Computed values

- dissociative ionization of gaseous Fe(CO)<sub>3</sub>(OH<sub>2</sub>) to Fe(CO)<sub>3</sub>⁺ + H<sub>2</sub>O + 2e⁻ by electron impact: CCSD(T)//ωB97X-D3(BJ) (remark: not checked against measurements; some of this molecule's thresholds have a large triples correction; spin-contaminated) thermochemical threshold energy at 0 K 8.06 eV
- gas-phase dissociative electron attachment e⁻ + Sn(MeCp)2 → Sn(MeCp) + MeCp⁻: r2SCAN-D4//ωB97X-D3(BJ) (remark: not checked against measurements) thermochemical threshold energy at 0 K 1.01 eV
- gas-phase dissociative ionization e⁻ + SiF(NMe2)3 → SiF(NMe2)2 + NMe2⁺ (rearranged) + 2 e⁻: B2GP-PLYP-D3(BJ)//ωB97X-D3(BJ) (remark: not checked against measurements) thermochemical threshold energy at 0 K 10.05 eV
- gas-phase dissociative electron attachment e⁻ + MoCl(PMe3) → Mo(PMe3)⁻ (as loosely held pieces) + Cl: r2SCAN-D4//ωB97X-D3(BJ) (remark: not checked against measurements) thermochemical threshold energy at 0 K 4.94 eV
- gas-phase dissociative ionization e⁻ + SnMe3(OSiH3) → SnMe2(OSiH3) + CH3⁺ + 2 e⁻: CCSD(T)//ωB97X-D3(BJ) (remark: not checked against measurements) thermochemical threshold energy at 0 K 12.80 eV
- gas-phase dissociative electron attachment e⁻ + Mo(C2Me2)(CO)5 → Mo(C2Me2)(CO)4⁻ + CO, C2Me2: 2-butyne: ωB97M-V//ωB97X-D3(BJ) (remark: not checked against measurements) thermochemical threshold energy at 0 K 0.13 eV
- gas-phase ion-pair formation e⁻ + MnCp(CO)2(CNMe) → MnCp(CO)2⁺ + CNMe⁻ (as loosely held pieces) + e⁻, CNMe: methyl isocyanide: B2GP-PLYP-D3(BJ)//ωB97X-D3(BJ) (remark: not checked against measurements; the double hybrid and the other functionals disagree; a ground state's spin is unsure) thermochemical threshold energy at 0 K 10.37 eV
- dissociative electron attachment to gas-phase BF<sub>3</sub>(THF) yielding F and BF<sub>2</sub>(THF)⁻ as a loosely bound ion–neutral complex, thf: tetrahydrofuran: CCSD(T)//ωB97X-D3(BJ) (remark: not checked against measurements) thermochemical threshold energy at 0 K 6.55 eV
- gas-phase dissociative ionization e⁻ + HfF2(NMe2)2 → HfF2(NMe2) + NMe2⁺ (rearranged) + 2 e⁻: PBE0-D3(BJ)//ωB97X-D3(BJ) (remark: not checked against measurements) thermochemical threshold energy at 0 K 9.75 eV
- gas-phase dissociative ionization e⁻ + SiCl3(hfac) → SiCl2(hfac)⁺ + Cl + 2 e⁻, hfac: hexafluoroacetylacetonato: PBE0-D3(BJ)//ωB97X-D3(BJ) (remark: not checked against measurements) thermochemical threshold energy at 0 K 10.02 eV
- gas-phase dissociative electron attachment e⁻ + SbMe2(NEt2) → SbMe(NEt2) + CH3⁻: r2SCAN-D4//ωB97X-D3(BJ) (remark: not checked against measurements) thermochemical threshold energy at 0 K 2.30 eV
- gas-phase dissociative ionization e⁻ + MnCp(C2Me2)(CO) → Mn(C2Me2)(CO) + Cp⁺ + 2 e⁻, C2Me2: 2-butyne: ωB97M-V//ωB97X-D3(BJ) (remark: not checked against measurements; a ground state's spin is unsure; spin-contaminated) thermochemical threshold energy at 0 K 11.65 eV
- the gas-phase dissociative ionization e⁻ + Ni(OH)(dmap) → Ni(dmap) + OH⁺ + 2 e⁻, dmap: 1-dimethylamino-2-propoxo: r2SCAN-D4//ωB97X-D3(BJ) (remark: not checked against measurements) thermochemical threshold energy at 0 K 17.33 eV
- gas-phase dissociative ionization e⁻ + Nb(NMe2)3 → Nb(NMe2)2 + NMe2⁺ (rearranged) + 2 e⁻: r2SCAN-D4//ωB97X-D3(BJ) (remark: not checked against measurements) thermochemical threshold energy at 0 K 9.16 eV
- the gas-phase ion-pair formation e⁻ + TeMePh → TePh⁻ + CH3⁺ + e⁻: CCSD(T)//ωB97X-D3(BJ) (remark: not checked against measurements) thermochemical threshold energy at 0 K 9.86 eV
- the gas-phase dissociative electron attachment e⁻ + SbMe2(tBu) → SbMe2⁻ + tBu: CCSD(T)//ωB97X-D3(BJ) (remark: not checked against measurements) thermochemical threshold energy at 0 K 1.32 eV